r²SCAN predicts that an O atom (bonded to 2 In, 1 Ga and 1 Zn; 3.34 Å from the defect) at an O vacancy holding one H (charge +1; as H on metal; the missing O was bonded to 1 In, 1 Ga and 1 Zn; nearest metals Ga at 2.0 Å, In at 2.3 Å, Zn at 2.5 Å, Ga at 2.8 Å and Ga at 3.2 Å) in amorphous InGaZnO4 (remark: such values missed their lab check; a learned potential made the glass) has a C_Q(¹⁷O) of -2.13 MHz and an asymmetry parameter of the nuclear quadrupole interaction of 0.70.